Simulation summary

v2-sregTM predicts that Zr2TiO4 in Fmmm has a reflectivity R(λ = 589 nm) of 66.15 %, a real refractive index (589 nm) of 1.983, a real refractive index (193 nm) of 2.185 and an imaginary refractive index (193 nm) of 0.601.
r2SCAN predicts that tetragonal SnAg$_6$SO$_8$ in I4$_1$/amd has a reflectivity R(λ = 589 nm) of 18.64 %, a real refractive index (589 nm) of 2.433, an imaginary refractive index (589 nm) of 0.418, a real refractive index (193 nm) of 1.735 and an imaginary refractive index (193 nm) of 0.636.
evGW0@r2SCAN predicts that LaBiO2IBr in Imm2 has a reflectivity R(λ = 589 nm) of 15.21 %, a real refractive index (589 nm) of 2.279, an imaginary refractive index (589 nm) of 0.000, a real refractive index (193 nm) of 2.876 and an imaginary refractive index (193 nm) of 1.401.
r2SCAN predicts that B2 MnNi in Pm$\bar{3}$m has a reflectivity R(λ = 589 nm) of 48.92 %, a real refractive index (589 nm) of 2.325, an imaginary refractive index (589 nm) of 2.674, a real refractive index (193 nm) of 0.904 and an imaginary refractive index (193 nm) of 1.718.
PBEsol predicts that orthorhombic ordered Zn$_{0.25}$Cd$_{0.75}$Se in Amm2 (remark: doubtful: the k-mesh, or the interpolation on it, may be too coarse) has a reflectivity R(λ = 589 nm) of 24.13 %, a real refractive index (589 nm) of 2.889 and an imaginary refractive index (589 nm) of 0.329.
HSE06+BSE predicts that triclinic ordered KAlSe$_{0.5}$S$_{1.5}$ in P1 has a reflectivity R(λ = 589 nm) of 12.78 % and a real refractive index (589 nm) of 2.113.
r2SCAN predicts that TaTiPtAl3 in P63mc has a reflectivity R(λ = 589 nm) of 53.03 %, a real refractive index (589 nm) of 3.508, an imaginary refractive index (589 nm) of 3.091, a real refractive index (193 nm) of 2.028 and an imaginary refractive index (193 nm) of 2.661.
MGGAC gives a vanadium substitutional on zirconium in rhombohedral ZrNa$_2$TeO$_6$ in R$\bar{3}$ (site fraction 1/4) a reflectivity R(λ = 589 nm) of 11.57 %, a real refractive index (589 nm) of 2.024, an imaginary refractive index (589 nm) of 0.101, a real refractive index (193 nm) of 2.081 and an imaginary refractive index (193 nm) of 0.793.
r2SCAN gives orthorhombic Al$_3$CuInMg$_2$Ge$_2$ in Amm2 a reflectivity R(λ = 589 nm) of 68.72 %, a real refractive index (589 nm) of 3.802, an imaginary refractive index (589 nm) of 5.055, a real refractive index (193 nm) of 0.473 and an imaginary refractive index (193 nm) of 2.296.
PBEsol gives tetragonal SnBa$_4$S$_5$ in I4/m (remark: doubtful) a reflectivity R(λ = 589 nm) of 20.22 % and an imaginary refractive index (589 nm) of 0.057.
r2SCAN gives Zr2MoO6 in C2/m a reflectivity R(λ = 589 nm) of 18.39 %, a real refractive index (589 nm) of 2.493, an imaginary refractive index (589 nm) of 0.133, a real refractive index (193 nm) of 2.428 and an imaginary refractive index (193 nm) of 0.955.
PBEsol predicts that tetragonal Mn$_2$NiCo in P4/mmm has a reflectivity R(λ = 589 nm) of 59.61 %, a real refractive index (589 nm) of 3.893, an imaginary refractive index (589 nm) of 3.822, a real refractive index (193 nm) of 0.931 and an imaginary refractive index (193 nm) of 1.699.
r2SCAN gives orthorhombic Pb$_2$Sn$_2$Ir in Pnc2 a reflectivity R(λ = 589 nm) of 61.02 %, a real refractive index (193 nm) of 0.813 and an imaginary refractive index (193 nm) of 2.218.
PBEsol predicts that cubic ordered Mg$_{0.75}$Cd$_{1.25}$Si in P$\bar{4}$3m has a reflectivity R(λ = 589 nm) of 59.50 %, an imaginary refractive index (589 nm) of 3.585 and an imaginary refractive index (193 nm) of 1.963.
PBEsol gives H substituting for Si in 2H-SiC in P63mc (1 in 24) a reflectivity R(λ = 589 nm) of 20.60 %, a real refractive index (589 nm) of 2.619, an imaginary refractive index (589 nm) of 0.312, a real refractive index (193 nm) of 3.746 and an imaginary refractive index (193 nm) of 2.401.
MS0 predicts that cubic ordered MgHf$_{0.75}$Zr$_{0.25}$RhGa in P$\bar{4}$3m (remark: doubtful: the k-mesh, or the interpolation on it, may be too coarse) has a reflectivity R(λ = 589 nm) of 41.68 %, a real refractive index (589 nm) of 3.142 and an imaginary refractive index (589 nm) of 2.096.
r2SCAN predicts that cubic In$_4$Au$_3$PdZr$_4$Mg$_4$ in P$\bar{4}$3m has a reflectivity R(λ = 589 nm) of 43.19 %, a real refractive index (589 nm) of 2.974, an imaginary refractive index (589 nm) of 2.269, a real refractive index (193 nm) of 1.325 and an imaginary refractive index (193 nm) of 2.600.
PBEsol predicts that tetragonal Al$_6$CuCoPt$_4$ in I4/mmm has a reflectivity R(λ = 589 nm) of 52.80 %, a real refractive index (589 nm) of 2.701, an imaginary refractive index (589 nm) of 3.032, a real refractive index (193 nm) of 2.008 and an imaginary refractive index (193 nm) of 1.947.
r2SCAN predicts that orthorhombic ordered Zn$_{0.5}$Cd$_{0.5}$Se in Pmn2$_1$ (remark: doubtful: the k-mesh, or the interpolation on it, may be too coarse) has a reflectivity R(λ = 589 nm) of 21.04 %, a real refractive index (589 nm) of 2.671 and an imaginary refractive index (589 nm) of 0.233.
r2SCAN gives trigonal GaInHf$_6$N in P3m1 a reflectivity R(λ = 589 nm) of 49.21 %, a real refractive index (589 nm) of 3.019, an imaginary refractive index (589 nm) of 2.761, a real refractive index (193 nm) of 1.765 and an imaginary refractive index (193 nm) of 2.037.
PBEsol gives tetragonal ZrSe in I4$_1$md a reflectivity R(λ = 589 nm) of 46.23 %, a real refractive index (589 nm) of 3.238, a real refractive index (193 nm) of 2.355 and an imaginary refractive index (193 nm) of 2.380.
mBJ gives zinc-blende HgTe a reflectivity R(λ = 589 nm) of 38.87 %, a real refractive index (589 nm) of 3.631, an imaginary refractive index (589 nm) of 1.521, a real refractive index (193 nm) of 1.682 and an imaginary refractive index (193 nm) of 2.344. In experiments on it, the refractive index is 3.753 (at 589 nm).
r2SCAN gives tetragonal BiGaIn$_6$ in P4/mmm a reflectivity R(λ = 589 nm) of 85.54 %, a real refractive index (589 nm) of 1.536, an imaginary refractive index (589 nm) of 6.005, a real refractive index (193 nm) of 0.152 and an imaginary refractive index (193 nm) of 1.968.
PBEsol predicts that tetragonal GaV$_4$Si in P4/mmm has a reflectivity R(λ = 589 nm) of 55.38 %, a real refractive index (589 nm) of 4.140, a real refractive index (193 nm) of 1.847 and an imaginary refractive index (193 nm) of 2.129.
r2SCAN predicts that TiAu4Zn3 in Cmmm has a reflectivity R(λ = 589 nm) of 61.73 %, a real refractive index (589 nm) of 2.786, an imaginary refractive index (589 nm) of 3.845, a real refractive index (193 nm) of 1.165 and an imaginary refractive index (193 nm) of 1.825.
r2SCAN gives tetragonal Al$_4$CoRh$_3$ in P4/mmm a reflectivity R(λ = 589 nm) of 48.61 %, a real refractive index (589 nm) of 2.722, an imaginary refractive index (589 nm) of 2.708, a real refractive index (193 nm) of 2.606 and an imaginary refractive index (193 nm) of 1.615.
OFR2 gives FeNiRh4S8 in F-43m a reflectivity R(λ = 589 nm) of 48.10 %, a real refractive index (589 nm) of 3.419, an imaginary refractive index (589 nm) of 2.612, a real refractive index (193 nm) of 1.610 and an imaginary refractive index (193 nm) of 1.665.
PBEsol predicts that Ba2CuAgNi2F12 in C2 has a reflectivity R(λ = 589 nm) of 6.076 %, a real refractive index (589 nm) of 1.654, an imaginary refractive index (589 nm) of 0.027, a real refractive index (193 nm) of 1.641 and an imaginary refractive index (193 nm) of 0.360.
r2SCAN predicts that orthorhombic CrCoO$_4$ in Cmcm (remark: doubtful) has a reflectivity R(λ = 589 nm) of 27.41 %, a real refractive index (589 nm) of 2.855, an imaginary refractive index (589 nm) of 0.933, a real refractive index (193 nm) of 1.739 and an imaginary refractive index (193 nm) of 1.562.
r2SCAN gives tetragonal Nb$_2$TiGe$_2$ in P4/mbm a reflectivity R(λ = 589 nm) of 51.66 %, a real refractive index (589 nm) of 3.119, a real refractive index (193 nm) of 2.373 and an imaginary refractive index (193 nm) of 2.712.
PBEsol gives orthorhombic Al$_4$Pt$_7$Pd$_5$ in Amm2 a reflectivity R(λ = 589 nm) of 60.48 %, a real refractive index (589 nm) of 3.539 and an imaginary refractive index (193 nm) of 1.677.
PBEsol gives tetragonal AuHf$_2$Si$_2$ in P4/mbm a reflectivity R(λ = 589 nm) of 49.26 %, a real refractive index (589 nm) of 3.783, an imaginary refractive index (589 nm) of 2.635, a real refractive index (193 nm) of 1.880 and an imaginary refractive index (193 nm) of 2.505.